Pb2CuMgO4 (P4/mmm)
functional: MACE-MPA-0 (machine-learned potential)
E_f: -1.08 eV atom⁻¹

β-PbO (Pbcm), +6.75% shear strain between [001] and [100]
functional: PBE+D3(BJ)
remark: doubtful
directionally averaged hole effective mass (harmonic mean): 1.732 m_e

YSc2InN4 (I4/mmm)
functional: DFT-LDA
conduction-band effective mass: 0.29 m_e

PbCdSSe (R3m)
functional: DFT (PBEsol)
conduction-band effective mass: 0.21 m_e

LaYAl2O6 (P-3m1)
functional: SCAN
conduction-band effective mass: 0.40 m_e

SnGeSe4 (P21/c), -0.8% uniaxial deformation along [010]
functional: PET-OMat-S (machine-learned potential)
strain energy per atom: 0.205 meV/atom
σ_uniaxial (tensile > 0): -0.290 GPa

rutile SnO2 (P42/mnm), +1.5% biaxial strain in the (001) plane, other dimensions held
functional: LAK
directionally averaged hole effective mass (harmonic mean): 1.546 m_e

W4S3O5, atomically thin sheet
functional: PBE0@PBE
remark: doubtful
ionization energy: 5.97 eV

Zr2Se3Te (P-3m1)
functional: r2SCAN+D3(BJ)
mass density: 5.671 g/cm^3
mean NN distance: 2.742 Å
lattice constant a: 3.819 Å
c-axis lattice parameter: 25.35 Å
average distance from the Zr site to its 6 nearest neighbors: 2.743 Å

MgZnO2 (R-3m), -1.5% equibiaxial strain in (0001), other strain components zero
functional: MACE-MPA-0 (machine-learned potential)
strain energy per atom: 5.578 meV/atom
average in-plane stress (tensile positive): -6.224 GPa

B2 CoAl, -1% uniaxial deformation along [111]
functional: EAM (force field)
remark: without LO-TO splitting
top zone-centre optical mode: 395 1/cm

WMo (Cmmm), +2% (100) biaxial strain
functional: DFT (PBE)
atomic volume: 16.5 Å3/atom